First-principles data

formula  symmetry  functional  Fermi-level DOS including spin-orbit effects [per eV per atom]
Y4Ag2AuAl  R-3m  DFT-r2SCAN  0.62
In9GaBi2  P4/mmm  DFT-r2SCAN  0.43